Simulation summary

| Crystal | Space group | Theory | Remark | Atomic volume [Å³/atom] |
|---|---|---|---|---|
| monoclinic FeMnSb2O6 | Cm | MACE-MPA-0 (machine-learned potential) | doubtful: it relaxed to a cell whose proportions differ from the given one's by over 8% | 14 |